| Compound | Space group | Case | Functional | Remark | Result | lab value |
|---|---|---|---|---|---|---|
| orthorhombic Mg$_{6}$Cu$_{2}$AuBi$_{3}$ | Immm | - | r2SCAN meta-GGA | doubtful | electronic DOS in a window of about ±0.4 eV centered on the Fermi energy 0.341 states/eV per atom | - |
| tetragonal Rh$_{2}$PdGa | I4/mmm | - | OFR2 | - | electronic DOS in a window of about ±0.2 eV centered on the Fermi energy 1.285 states/eV per atom; ⟨v$_{F}$⟩ 2.271 10⁵ m/s | - |
| hexagonal BaSb | P$\bar{6}$m2 | - | HSE06 hybrid DFT | - | computed smallest valence-to-conduction band gap at the same k-point 1.422 eV | - |
| In4GaP4Sb | Imm2 | - | HSE06 hybrid DFT | - | longest center-to-vertex distance in the Sb coordination polyhedron 2.754 Å | - |
| tetragonal ordered In$_{0.25}$Ga$_{0.5}$Al$_{0.25}$P | P$\bar{4}$m2 | (001) in-plane biaxial strain of -0.5% | optB86b-vdW | - | computed electronic band gap 1.34 eV | - |
| rhombohedral Zn$_{7}$S$_{6}$Se | R3m | - | HSE06 hybrid DFT | - | computed smallest valence-to-conduction band gap at the same k-point 2.748 eV | - |
| orthorhombic ordered Hg$_{0.2}$Cd$_{0.8}$S$_{0.2}$Se$_{0.8}$ | Imm2 | - | DFT (PBEsol) | - | Debye temperature Θ$_{D}$ from the average sound velocity 178.2 K | - |
| orthorhombic SiO$_{2}$ | Pnma | - | r²SCAN0 | - | computed electronic band gap 8.57 eV | SiO2 (phase not stated): band gap = 8.8 eV (approximate value) |
| triclinic MgBiSbF$_{12}$ | P1 | (001) in-plane biaxial strain of +1.5% | r²SCAN+rVV10 | - | V/N 13.2 A^3/atom | - |
| orthorhombic RuN$_{2}$ | Pnnm | - | r2SCAN meta-GGA | - | electronic DOS in a window of about ±0.2 eV centered on the Fermi energy 0.344 states/eV per atom | - |
| Mg3Zn2O5 | C2/m | - | r2SCAN meta-GGA | without LO-TO splitting | maximum zone-center phonon frequency (no LO-TO splitting) 573 cm^-1 | - |
| tetragonal Li$_{2}$GaScO$_{4}$ | I$\bar{4}$ | - | MACE-MPA-0 (machine-learned potential) | without LO-TO splitting | maximum zone-center phonon frequency (no LO-TO splitting) 636 cm^-1 | - |